Calculated properties

Q: What does ωB97M-V/SMD//B3LYP-D4 with no outer waters give for [TiF4(OH)(H2O)]²⁻(aq) (spin-1/2 octahedral complex)?
A: The partial charge on Ti from IAO population analysis is 1.40 e, the IAO charge per coordinated F (avg.) is -0.71 e, the hydroxide ligand IAO charge is -0.64 e, the sum of IAO atomic charges over the coordinated water molecule is 0.09 e, the IAO charge on the most positive H is 0.421 e and the spin population at the Ti center is 0.95.